Calculated properties

With HSE06 hybrid DFT, we obtain for SiTe$_4$Zn$_2$ [#121] a calculated electronic band gap of 1.97 eV.
Calculations on Br$_{24}$Cs$_{16}$Hg$_7$I$_8$Sn [#8] with HSE06 hybrid DFT yield a calculated electronic band gap of 2.77 eV.